bare W(110) vs. amorphous Si3N4, NH2 and NH densities 4.3 and 4.3 nm⁻², initial uptake of Hf(NO3)4 after the inhibitor acetic acid (100 Pa; a layer with a one-molecule gap in each cell wherever it stays), P_prec = 10 Pa by transition-state theory on rev-vdW-DF2//r²SCAN+rVV10 (no better than guessing on published processes) (remark: this method missed its lab check on sticking probabilities; first steps on ideal surfaces, not a film's selectivity; one patch of a glass that a learned potential made; the limits are for a further step that takes 1 s or no time; the slab has a lower form; this approach missed its lab check on selectivity; uptake on W(110) is rough) -> lower bound on log10(r_uptake on W(110) / r_uptake on Si3N4) at 350 °C 7.6, maximum log10 ratio of uptake rates, W(110) over Si3N4, at 350 °C (upper bound) 9.0